Simulation summary

## H in-diffusion saddle point for the mixed Al–Ru termination of RuAl(110), H areal density 1.3 nm⁻², path endpoints: lowest-energy sites on the surface and up to 2.15 Å below it
rev-vdW-DF2 results
wavenumber ν̃ of the lower of two localised H modes across the path in a static lattice: 704 cm⁻¹
vibrational wavenumber of H in the frozen host (upper of two modes normal to the path): 1433 cm⁻¹

## transition state for H penetration into the Cu(100) surface, 15.4 atoms of H per nm² adsorbed (9 per cell), weakest-bound atom between its most favourable site at most 2.15 Å below the surface and its most favourable site 2.15–4.3 Å below, the others remaining on the surface
rev-vdW-DF2 results
remark: the saddle leads to a state with another adatom moved
wavenumber ν̃ of the lower of two localised H modes across the path in a static lattice: 1331 cm⁻¹
vibrational wavenumber of H in the frozen host (upper of two modes normal to the path): 1468 cm⁻¹

## single H atom inserted into amorphous Ta₄N, 1.95, 1.98, 2.06 and 2.09 Å from four nearby tantalum atoms, at one cell's lowest-energy site
r2SCAN results
remark: a learned potential made the glass
H vibrational frequency (frozen host, lowest of three modes): 724 cm⁻¹
ν2 of H (fixed host, ν1 ≤ ν2 ≤ ν3): 1221 cm⁻¹
vibration frequency of the stiffest of the three hydrogen modes in a static host: 1287 cm⁻¹

## H at a subsurface interstitial site of Si-terminated PtSi(011), lattice axes b < a < c, H coverage 10.1 nm⁻² (8 atoms per cell), most weakly bound adatom in its most stable site between 2.37 and 4.73 Å deep, other adatoms remaining on the surface
rev-vdW-DF2 results
H vibrational frequency (lowest of three modes, frozen lattice): 381 cm⁻¹
ν_mid(H) (middle of 3 modes, fixed host): 628 cm⁻¹
highest of three vibrational eigenfrequencies with only the H atom free to move: 1550 cm⁻¹